Calculated properties

When Ge9Si5 in R3m (+1.6% biaxial strain in the (0001) plane) is calculated with GFN1-xTB (tight binding), the strain energy is 5.408 meV atom⁻¹ and the average of the two in-plane principal stresses (tension taken as positive) is 2.238 GPa.

When HfAlC₂ in R-3m, no. 166 (under biaxial strain of -1% in the (0001) plane) is calculated with MACE-MPA-0 (machine-learned potential), the strain energy is 3.205 meV atom⁻¹ and the average of the two in-plane principal stresses (tension taken as positive) is -4.503 GPa.

When Hf₂Ti₃NbN₆ in C2/m, no. 12 (biaxially strained by +2% in the (001) plane, cell otherwise fixed) is calculated with PET-MAD-S 1.6 (machine-learned potential), the strain energy is 14.76 meV atom⁻¹ and the average of the two in-plane principal stresses (tension taken as positive) is 10.67 GPa.

When Si₆Ge₅Sn in P3m1, no. 156 (-2% [0001] uniaxial strain) is calculated with PET-OMat-S (machine-learned potential), the strain energy is 3.934 meV atom⁻¹ and the uniaxial stress (tension positive) is -2.721 GPa.

When MgZnO2 in P3m1 (-1.2% biaxial strain in the (0001) plane) is calculated with rigid-ion Morse (force field), the strain energy is 2.542 meV atom⁻¹ and the average of the two in-plane principal stresses (tension taken as positive) is -2.893 GPa.

When ordered In₀.₅Ga₀.₅Te₀.₅Se₀.₅ in P2/m, no. 10 (+0.8% [001] uniaxial strain) is calculated with PET-MAD-S 1.6 (machine-learned potential), the strain energy is 0.228 meV atom⁻¹ and the uniaxial stress (tension positive) is 0.358 GPa.

When In3GaP4 in P-43m (-1.2% biaxial strain in the (111) plane) is calculated with SevenNet-l3i5 (machine-learned potential), the strain energy is 3.017 meV atom⁻¹ and the average of the two in-plane principal stresses (tension taken as positive) is -1.622 GPa.

We ran PET-OMat-S (machine-learned potential) on TiMoN2 in P-6 (+2% uniaxial strain along [11-20], other dimensions held) and found that its strain energy is 5.521 meV atom⁻¹ and its uniaxial stress (tension positive) is 8.214 GPa.

We ran PBEsol on ordered Hf₀.₇₅Zr₀.₂₅O₂ in Amm2, no. 38 (biaxially strained by +1.6% in the (100) plane, cell otherwise fixed) and found that its strain energy is 6.553 meV atom⁻¹ and its average of the two in-plane principal stresses (tension taken as positive) is 6.146 GPa.

We ran PET-OMat-S (machine-learned potential) on Pt₃NiSi₄ in P2₁/m, no. 11 (sheared by +2.4% between the [100] and [010] axes) and found that its strain energy is 1.435 meV atom⁻¹ and its τ_shear is 1.323 GPa.

When PdPbBi in I4mm (+0.5% biaxial strain in the (001) plane) is calculated with LDA (VWN) (remark: doubtful: it includes the strain energy of another functional's geometry), the strain energy is 2.732 meV atom⁻¹.

When hexagonal ErSi₂ (+1% [0001] uniaxial strain) is calculated with MACE-MPA-0 (machine-learned potential), the strain energy is 0.719 meV atom⁻¹ and the uniaxial stress (tension positive) is 1.224 GPa.

When SiO₂ in P2₁3, no. 198 (uniaxial ε_[110] = +2.4%, ε_⊥ = 0) is calculated with PET-OMat-S+D3(BJ) (machine-learned potential), the strain energy is -2.953 meV atom⁻¹ and the uniaxial stress (tension positive) is 1.648 GPa.

When ordered InP₀.₂₅As₀.₅Sb₀.₂₅ in Cm, no. 8 (under biaxial strain of -0.75% in the (001) plane) is calculated with revPBE+D3(BJ), the strain energy is 0.755 meV atom⁻¹ and the average of the two in-plane principal stresses (tension taken as positive) is -0.636 GPa.

When Cu₂O in Pn-3m, no. 224 (under biaxial strain of +0.8% in the (001) plane) is calculated with PBEsol, the strain energy is 0.107 meV atom⁻¹ and the average of the two in-plane principal stresses (tension taken as positive) is 0.324 GPa.

When SiC in P6₃mc, no. 186 (under biaxial strain of -0.8% in the (0001) plane) is calculated with PET-OMAD-S (machine-learned potential), the strain energy is 2.405 meV atom⁻¹ and the average of the two in-plane principal stresses (tension taken as positive) is -4.718 GPa.

We ran SevenNet-0 (machine-learned potential) on TiIrSi in Pnma, no. 62 (+1.2% [010] uniaxial strain) and found that its strain energy is 0.420 meV atom⁻¹ and its uniaxial stress (tension positive) is 0.731 GPa.

We ran PBE on ordered Ga₀.₇₅Al₀.₂₅Sb in Amm2, no. 38 (uniaxial ε_[010] = +2%, ε_⊥ = 0) and found that its strain energy is 3.034 meV atom⁻¹ and its uniaxial stress (tension positive) is 1.673 GPa.

When Zn₅C₂Te in P-62m, no. 189 (biaxially strained by -3% in the (0001) plane, cell otherwise fixed) is calculated with MACE-MPA-0+D3(BJ) (machine-learned potential), the strain energy is 11.50 meV atom⁻¹ and the average of the two in-plane principal stresses (tension taken as positive) is -3.957 GPa.

When β-Mn₂V₂O₇ in C2/m, no. 12 (under biaxial strain of +1% in the (100) plane) is calculated with PET-OMat-S (machine-learned potential), the strain energy is 0.841 meV atom⁻¹ and the average of the two in-plane principal stresses (tension taken as positive) is 1.055 GPa.

We ran LDA on an ultrathin sheet of CdSn₃O₄ (in-plane uniaxial ε = -1%, ⊥ shortest lattice translation) and found that its strain energy is 0.811 meV atom⁻¹ and its σ_2D (uniaxial, tensile positive) is -0.689 N/m.

We ran PET-OMAD-S (machine-learned potential) on Mg₃SnSe₂Te₂ in Pmmm, no. 47 (uniaxial ε_[001] = +2.25%, ε_⊥ = 0) and found that its strain energy is 3.575 meV atom⁻¹ and its uniaxial stress (tension positive) is 2.025 GPa.

We ran Stillinger-Weber (force field) on 10H-ZnS (uniaxial ε_[11-20] = -1.5%, ε_⊥ = 0) and found that its strain energy is 1.726 meV atom⁻¹ and its uniaxial stress (tension positive) is -2.027 GPa.

We ran LDA on WCrGe₂Si₂ in Amm2, no. 38 (under biaxial strain of -2% in the (100) plane) and found that its strain energy is 17.60 meV atom⁻¹ and its average of the two in-plane principal stresses (tension taken as positive) is -11.38 GPa.

We ran MACE-MPA-0 (machine-learned potential) on Ga2AlN3 in Cm (+1.5% biaxial strain in the (001) plane, other dimensions held) and found that its strain energy is 6.029 meV atom⁻¹ and its average of the two in-plane principal stresses (tension taken as positive) is 5.541 GPa.

We ran TPSS on Li₂SnN₂ in P-3m1, no. 164 (+0.5% [0001] uniaxial strain) and found that its strain energy is 0.120 meV atom⁻¹ and its uniaxial stress (tension positive) is 0.815 GPa.

When Na₂NiO₂ in Immm, no. 71 (+3% [100] uniaxial strain) is calculated with LDA, the strain energy is 7.590 meV atom⁻¹ and the uniaxial stress (tension positive) is 7.121 GPa.

When a sheet of WSeTe (+1% biaxial strain in its plane) is calculated with CHGNet 0.3.0 (machine-learned potential), the strain energy is 1.954 meV atom⁻¹ and the mean in-plane stress (σ_xx + σ_yy)/2 (negative in compression) is 0.922 N/m.

We ran PBE on quartz-type BeF₂ in P3₁21, no. 152 (sheared by +2.25% between the [11-20] and [0001] axes) and found that its strain energy is 0.529 meV atom⁻¹ and its τ_shear is 0.620 GPa.

When MoPt in P-6m2, no. 187 (under biaxial strain of -2% in the (0001) plane) is calculated with MEAM (force field), the strain energy is 23.50 meV atom⁻¹ and the average of the two in-plane principal stresses (tension taken as positive) is -12.15 GPa.

When MgCdZn2O4 in Amm2 (+2% uniaxial strain along [100], other dimensions held) is calculated with PBE, the strain energy is 2.830 meV atom⁻¹ and the uniaxial stress (tension positive) is 3.438 GPa.

When YSc₃InN₅ in Cm, no. 8 (under biaxial strain of -0.5% in the (010) plane) is calculated with PET-OMAD-S (machine-learned potential), the strain energy is 0.771 meV atom⁻¹ and the average of the two in-plane principal stresses (tension taken as positive) is -2.040 GPa.